Simulation summary

crystal, theory, remark, p-type Schottky barrier height [eV]
CaTa on top of ZrO2, r2SCAN with HSE06 band edges, a learned potential made the glass; doubtful, 4.35
WSi on top of Al2O3, r2SCAN with HSE06 band edges, a learned potential made the glass; doubtful, 4.20